BaPb3F8 (space group Pm-3m) | optB88-vdW (remark: doubtful: it includes the strain energy of another functional's geometry) | heat of formation -2.98 eV atom⁻¹
Ag2O (space group Pnma) | DFT-LDA (remark: doubtful: it includes the strain energy of another functional's geometry) | heat of formation -0.09 eV atom⁻¹; vs observed: Ag2O (phase not stated): formation enthalpy = -31 kJ/mol (from decomposition to the elements)
AgInSeTe (space group I212121) | PET-OMat-S (machine-learned potential) | heat of formation -0.35 eV atom⁻¹
Ti5Cu3 (space group Im-3m) | DFT-LDA | heat of formation -0.01 eV atom⁻¹
Ba2ScAuO4 (space group P4/mmm) | r2SCAN meta-GGA | heat of formation -2.77 eV atom⁻¹
KRhSSe (space group R3m) | N12 | heat of formation -0.64 eV atom⁻¹
InGa2P3 (space group C222) | r2SCAN meta-GGA | heat of formation -0.45 eV atom⁻¹
Ba3CaTe4 (space group Cmmm) | r2SCAN+D3(BJ) | heat of formation -2.04 eV atom⁻¹
In2Al2P3As (space group R3m) | PBEsol+SOC | heat of formation -0.34 eV atom⁻¹
ZrPdAl2 (space group Cmcm) | PET-OMat-S (machine-learned potential) | heat of formation -0.72 eV atom⁻¹
Mg2HfZrAu4 (space group P4/mmm) | DFT-LDA | heat of formation -0.64 eV atom⁻¹
K4SeS3 (space group P3m1) | r2SCAN+D3(BJ) | heat of formation -1.17 eV atom⁻¹